First-principles data

Q: What does r2SCAN+rVV10 give for C7H6AgClO3 (space group C2/c)?
A: The mean Bader charge on silver atoms is 0.61 e, the mean Bader charge on hydrogen atoms is 0.27 e, the mean Bader charge on carbon atoms is 0.24 e, the mean Bader charge on oxygen atoms is -1.23 e and the mean Bader charge on chlorine atoms is -0.24 e.

Task: estimate the r²SCAN result for hexagonal Al3CoTi3Si2 (space group P-62m).
Answer: avg. Im ε_inter for λ from 800 to 2500 nm 31